Calculated properties

| Compound | Case | Method | Remark | Passivation reaction energy (negative if exothermic) exchanging atoms with black P and Si (Fermi level at mid-gap of Si0.5Ge0.5) [eV] |
|---|---|---|---|---|
| SiO2 on pseudomorphic Si0.5Ge0.5(001) with the in-plane lattice constant of Si | Si dangling bond (backed by two Si and one Ge, a centre of the Pb family) with P in place of the Si near the interface, distance from interface 1 into the Si0.5Ge0.5: 0.9 Å | DFT (r2SCAN) | one site in one model; not checked against measurements | -1.41 |